Simulation summary

compound	symmetry	functional	result
Y4Mg3Cu2	C2/m	r²SCAN	nearest neighbours (Y–Cu) 2.75 Å; nearest neighbours (Mg–Cu) 2.87 Å
Cs2Cu3ZrF12	P21/m	r²SCAN	nearest neighbours (Cu–F) 1.89 Å; nearest neighbours (Zr–F) 2.01 Å; nearest neighbours (Cs–F) 2.97 Å
KGdBeSe3	Cmcm	r2SCAN+rVV10	nearest neighbours (Be–Se) 2.22 Å; nearest neighbours (Gd–Se) 2.84 Å; nearest neighbours (K–Se) 3.31 Å
C28H28N2O8	P-1	r2SCAN+rVV10	nearest neighbours (C–H) 1.08 Å; nearest neighbours (C–O) 1.21 Å; nearest neighbours (C–N) 1.33 Å; nearest neighbours (C–C) 1.39 Å
Cs3Li2PuBr9	P-3m1	r2SCAN+U	nearest neighbours (Li–Br) 2.47 Å; nearest neighbours (Pu–Br) 2.76 Å; nearest neighbours (Cs–Br) 3.76 Å
CoNiGa2	Cmcm	r²SCAN	nearest neighbours (Co–Ga) 2.49 Å; nearest neighbours (Ni–Ga) 2.49 Å
Li4VBr6F	Cm	r2SCAN+U+rVV10	nearest neighbours (Li–F) 1.84 Å; nearest neighbours (Li–Br) 2.50 Å; nearest neighbours (V–Br) 2.52 Å
Pb3HgBr6	P21/m	r2SCAN+rVV10	nearest neighbours (Pb–Br) 2.98 Å; nearest neighbours (Hg–Br) 3.37 Å